First-principles data

DFT-PBE gives the (110) surface of In2PAs [I-42d] (17.2 Å film) an avg. NN distance rNN of 2.594 Å, an extent of the slab's atomic coordinates along the surface normal of 15.59 Å and a separation of the closest pair of atoms of 2.542 Å.